[HSE06+D3(BJ)] As₄SO₃ (No. 1): computed Eg = 1.05 eV
[DFT-PBEsol] Sn₂PtCdO₆ (No. 65), under uniaxial strain of -0.75% in the [001] direction: electronic DOS in a window of about ±0.2 eV centered on the Fermi energy = 0.074 states/eV per atom, strain energy = 0.488 meV per atom, uniaxial tensile stress (negative in compression) = -1.620 GPa
[TPSSh] Na2InGaTe4 (I-42m): mean atomic volume = 36.7 A^3/atom
[DFT (r2SCAN)] Ga₂Zn₂YSr (No. 164): room-temperature resistivity = 32.2 μΩ·cm